First-principles data

The Cu_Ge defect in α-Ge (at the measured lattice, charge 0, spin 1/2, about Cs symmetry, nucleus: Cu with 4 Ge at 2.30 to 2.38 Å, part of the defect and with the most spin) was studied in PBEsol on HSE06 geometries (remark: transition-metal guests' couplings missed their lab check; probably depends on the cell's size; sensitive to the k-mesh; much of the isotropic part may be the PAW potential's error; rough, as it's sensitive to the k-mesh; the orbital term is left out, and may be large), where its ⁶³Cu isotropic hyperfine constant equals -8.33 MHz.
Within DD-PBE0 on HSE06 geometries, Sr on Hf's site next to interstitial Cu in monoclinic HfO2 in P21/c (charge 0, spin 1/2, about C1 symmetry, nucleus: Cu with 4 O at 1.90 to 1.93 Å and 2 Hf at 2.55 Å, part of the defect and with the most spin) (remark: transition-metal guests' couplings missed their lab check; much of the isotropic part may be the PAW potential's error; the orbital term is left out, and may be large) is found to have a ⁶³Cu isotropic hyperfine constant of -366 MHz.
The Cu_Mg defect in rocksalt MgO (charge +1, spin 1, about Oh symmetry, nucleus: Cu with 6 O at 2.03 Å, part of the defect and with the most spin) was studied in DD-PBE0 on HSE06 geometries (remark: transition-metal guests' couplings missed their lab check; much of the isotropic part may be the PAW potential's error; the orbital term is left out, and may be large), where its ⁶³Cu isotropic hyperfine constant equals -334 MHz.